Computed values

HSE06-D3(BJ)//r2SCAN+rVV10 predicts that the reaction C2H5S* + H2 → EtSH + H* at a full inhibitor layer of ethanethiol (bound by EtSH + OH* → C2H5S* + H2O; 4.5 per nm²) on a-Al2O3 with an OH site density of 7.2 sites/nm² (1.11 nm² periodic slab model) (remark: r2SCAN+rVV10 missed its lab check on layers' densities and losses; one patch of a glass that a learned potential made; the slab has a lower form) has a reaction energy (from the separated reactants to the adsorbed products) of 0.57 eV, a reaction energy (from the separated reactants to the separated products) of 1.39 eV and a desorption energy of the gaseous product of 0.82 eV.
RPBE//r2SCAN+rVV10 gives the etch step (*Ge)(*Si)(*SiH)SiH + H(g) → (*Ge)(*SiH)SiH2 + *Si• (H• breaking the Si-Si back bond; Ge in place of one of the site's Si neighbours) on H-terminated Si(100)-(2×1), one H per dimer atom (in-plane supercell area: 1.18 nm2) (remark: not checked against measurements) a reaction energy (from the separated reactants to the product) of -0.90 eV.
optB88-vdW//rev-vdW-DF2 gives Al(CH3)* → Al* + CH3* on Cu(111) (remark: this method puts whole depositions too far uphill) a reaction energy (each species adsorbed separately) of 1.22 eV.
optB88-vdW//rev-vdW-DF2 gives the reaction Sc(Me-amd)* + H* → Sc* + HMe-amd* on Al/Sc-terminated Al3Sc(111) (HMe-amd: N,N'-dimethylacetamidine, Me-amd: N,N'-dimethylacetamidinate) (remark: this method puts whole depositions too far uphill) a reaction energy (each species adsorbed separately) of 1.58 eV.
rev-vdW-DF2 gives CHCHCHCHC* decomposition to CHCHCH* + CHC* on an Si-terminated PtSi(011) slab with axes labelled so that b < a < c (remark: not checked against measurements; the surface itself rearranges) a reaction energy (each species adsorbed separately) of 0.41 eV.
ωB97M-V//r2SCAN+rVV10 predicts that the reaction N-H* + AlMe2(OiPr) → N-AlMe2* + iPrOH (AlMe2(OiPr) = isopropoxodimethylaluminium) on a-Si3N4 slab terminated by NH2 (4.3 nm⁻²) and NH (4.3 nm⁻²) (1.16 nm² periodic slab model) (remark: not checked against measurements; its edge-sharing tetrahedra may be unusually reactive; one patch of a glass that a learned potential made; the slab has a lower form) has a reaction energy (from the separated reactants to the adsorbed products) of -1.60 eV, a reaction energy (from the separated reactants to the separated products) of -0.74 eV and a desorption energy of the gaseous product of 0.86 eV.
rev-vdW-DF2 gives the surface reaction CH2CHC(ads) + O(ads) → CHCHC(ads) + OH(ads) on Ir(111) (remark: not checked against measurements) a reaction energy (each species adsorbed separately) of 0.37 eV.
r2SCAN on r2SCAN+rVV10 geometries gives the reaction Si-N + H2O → Si-OH + H-N of one molecule with one Si-N bond in hydrogenated amorphous silicon carbonitride (SiCN:H) with 21% H (modelled as Si46N32C26H28) (at one 1.79 Å bond picked as typical, with the attacked Si bonded to 3 N and 1 C, and the leaving N to 3 Si at angles of 116° and 120° to the bond) (remark: the same calculation in r2SCAN+rVV10 missed its lab check on reaction energies; the glass is a bond-switching model; this glass's gap and easiest reactions may be those of defects; the attacked bond doesn't fully break) a reaction energy (from the free gas and the empty glass, negative if favourable) of 0.70 eV.
RPBE//rev-vdW-DF2 predicts that splitting of CH2NH* into co-products CH2* and NH* on the (111) face of molybdenum (remark: not checked against measurements) has a reaction energy (each species adsorbed separately) of -0.28 eV.
optB88-vdW//rev-vdW-DF2 gives CH2C(C)C(CH3)CO(ads) → CHC(C)C(CH3)CO(ads) + H(ads) on the Ru(10-15) surface (remark: not checked against measurements) a reaction energy (each species adsorbed separately) of 0.16 eV.
r2SCAN+rVV10//rev-vdW-DF2 predicts that the surface reaction BH(ads) → B(ads) + H(ads) on Rh(111) (remark: not checked against measurements; the slab's lower magnetic state isn't used) has a reaction energy (each species adsorbed separately) of 0.03 eV.
rev-vdW-DF2//r2SCAN+rVV10 gives the reaction O-H* + Hf(NMe2)4 → O-Hf(NMe2)3* + HNMe2 (with further changes of bonds; Hf(NMe2)4 = tetrakis(dimethylamido)hafnium) on TiN(111) covered by a complete O layer continuing the N sublattice, with H on one third of the O atoms (0.93 nm² periodic slab model) (remark: not checked against measurements; other bonds change too; the gaseous product is hardly bound there) a reaction energy (from the separated reactants to the adsorbed products) of -2.70 eV.